Calculated properties

LDA gives I substituting for Te (site 3 of 5) in TlGe3SbTe5 (Cm) (1 in 15) (remark: doubtful: it includes the strain energy of another functional's geometry) a substitution energy E$_{sub}$ of -0.16 eV.

PBEsol predicts that In substituting for Ga in Ti2Ru3Ga (P-3m1) (1 in 6) has a substitution energy E$_{sub}$ of 1.19 eV.